WRh2Cu, slab cut parallel to the (100) plane, about 8 Å thick ({110} on the underlying tetragonal axes) by HSE => calculated energy gap 0.00 eV
BeHfSi(11-20) (P63/mmc), 9.2 Å film by HSE => calculated energy gap 0.00 eV
Sr2LaTaO6 (C2/m) by HSE => calculated energy gap 5.14 eV
CaYRh4Sn2 (P-6m2) by HSE => calculated energy gap 0.00 eV
FeNiB2(010) (P21/m), 4.5 Å film by r²SCAN => calculated energy gap 0.00 eV
AgAu3Hg4S4 (P-1) by GGA-PBEsol => calculated energy gap 0.43 eV
La6AgGa(100) (I4/mmm), 8.0 Å film by HSEsol => calculated energy gap 0.00 eV
IrRhAl4, (010) film, about 7 Å thick (on the ordered crystal's own axes), with Co for the outermost Al by HSE => calculated energy gap 0.00 eV